First-principles data

Formula, Space group, Method, DOS within ~0.4 eV of E_F [states/eV per atom]
AlIn3C2O2, P3m1, r2SCAN, 0.152